Calculated properties

Crystal; Symmetry; Case; Functional; Remark; Result; measured
RbK2ReO4; No. 82; under 10 GPa; G0W0+BSE; -; "ground-state direct-exciton binding energy 2.551 eV; spectral position of the lowest-energy bright exciton 3.601 eV"; -
HfO2; No. 137; -; G0W0+BSE; -; "ground-state direct-exciton binding energy 0.514 eV; BSE refractive index at 589 nm 2.148"; HfO2 (phase not stated): refractive index = 1.95 (infrared)
NaH2N; No. 113; (001) in-plane biaxial strain of -1%; HSE06+BSE; -; "ground-state direct-exciton binding energy 0.875 eV; spectral position of the lowest-energy bright exciton 3.210 eV; BSE refractive index at 589 nm 1.848"; -
LiBaIrH6; No. 216; -; HSE06+BSE; -; "ground-state direct-exciton binding energy 0.971 eV; BSE refractive index at 589 nm 2.186"; -
NaLuTe2; R-3m; on the lattice of NaLaTe2; HSE06+BSE; doubtful; "ground-state direct-exciton binding energy 0.341 eV; spectral position of the lowest-energy bright exciton 2.620 eV; BSE refractive index at 589 nm 3.147"; -
NaAlGeO4; No. 82; -; G0W0+BSE; -; "ground-state direct-exciton binding energy 1.297 eV; spectral position of the lowest-energy bright exciton 6.565 eV; BSE refractive index at 589 nm 1.581"; -
CsGaF4; No. 123; -; HSE06+BSE; -; "ground-state direct-exciton binding energy 1.543 eV; spectral position of the lowest-energy bright exciton 6.592 eV; BSE refractive index at 589 nm 1.564"; -
Sc2Se2O6ClF; No. 6; -; HSE06+BSE; -; "ground-state direct-exciton binding energy 1.419 eV; spectral position of the lowest-energy bright exciton 4.292 eV; BSE refractive index at 589 nm 1.985"; -
SrZn2F6; No. 12; +2.4% biaxial (001) strain at constant perpendicular cell length; HSE06+BSE; -; "ground-state direct-exciton binding energy 1.939 eV; spectral position of the lowest-energy bright exciton 5.465 eV; BSE refractive index at 589 nm 1.519"; -
tetragonal SrTiO3; No. 140; -; HSE06+BSE; -; "ground-state direct-exciton binding energy 0.394 eV; BSE refractive index at 589 nm 2.487"; SrTiO3 (Pm-3m): refractive index = 2.3977 (at 610 nm)
CsHF; C2/m; -0.75% uniaxial strain along [100]; HSE06+BSE; -; "ground-state direct-exciton binding energy 1.273 eV; spectral position of the lowest-energy bright exciton 6.044 eV; BSE refractive index at 589 nm 1.568"; -
Ba3W2O9; R-3m; -; HSE06+BSE; -; "ground-state direct-exciton binding energy 0.818 eV; spectral position of the lowest-energy bright exciton 3.515 eV; BSE refractive index at 589 nm 2.220"; -
K3Ca2F7; I4/mmm; -; HSE06+BSE; -; "ground-state direct-exciton binding energy 1.748 eV; spectral position of the lowest-energy bright exciton 6.427 eV; BSE refractive index at 589 nm 1.441"; -
B1 LiF; -; +1.6% biaxial (110) strain at constant perpendicular cell length; HSE06+BSE; -; "ground-state direct-exciton binding energy 2.113 eV; spectral position of the lowest-energy bright exciton 9.027 eV; BSE refractive index at 589 nm 1.478"; unstrained LiF (Fm-3m): exciton binding energy = 1800 meV, refractive index = 1.392 (single crystal, average index)
LuTaO4; No. 13; ε = +2.4% along [010], all other strain components zero; HSE06+BSE; doubtful; "ground-state direct-exciton binding energy 1.069 eV; spectral position of the lowest-energy bright exciton 5.158 eV; BSE refractive index at 589 nm 2.174"; -
RbSrTlCl6; No. 149; -; HSE06+BSE; -; "ground-state direct-exciton binding energy 2.012 eV; spectral position of the lowest-energy bright exciton 2.353 eV"; -